Calculated properties

PBEsol on HSE06 geometries predicts that hafnium on the aluminum site paired with gallium on the aluminum site (Hf_Al–Ga_Al) in theta-Al2O3 (charge 0, spin 1/2, on the Al site with 4 O at a mean 1.77 Å and the Al site with 6 O at a mean 1.93 Å, about C1 symmetry, nucleus: Ga with 4 O at 1.86 to 1.87 Å, part of the defect, 2.93 Å from the atom with the most spin) (remark: this charge is never the stable one) has a nuclear quadrupole coupling constant (NQCC) of gallium-69 of 14.6 MHz and a spin-up minus spin-down electron count in the atom's Voronoi cell of 0.161 electrons.